DFT results

Compound, Space group, Method, Width of hyperbolic range [eV], Mean interband ε2 from 800 to 2500 nm
trigonal LaO6RuSc, P312, DFT-r2SCAN, 0.04, 1.8
orthorhombic AsSb3, Pmm2, r²SCAN+rVV10, 0.23, 63
monoclinic Ga3La2Rh2, C2/m, DFT-r2SCAN, 0.00, 35
orthorhombic Ca3Zn2, Immm, DFT-r2SCAN, 0.00, 32
Ni4GeP, Pnma, DFT-r2SCAN, 0.00, 29
tetragonal In2Ni9V, P4/mmm, DFT-r2SCAN, 0.00, 69
rhombohedral Ba2Cu6GaSi, R-3m, DFT-r2SCAN, 0.00, 38
orthorhombic FeO6Ru3, Cmmm, r²SCAN+U, 0.12, 17
trigonal Ga2LaPt2Zn, P-3m1, DFT-r2SCAN, 0.07, 26
tetragonal Ba2Bi3InPt4, P-4m2, r²SCAN+rVV10, 0.00, 29
trigonal AuBa6Ir2, P-31m, DFT-r2SCAN, 0.00, 14
orthorhombic CaLaMg4Pt2, Amm2, DFT-r2SCAN, 0.00, 41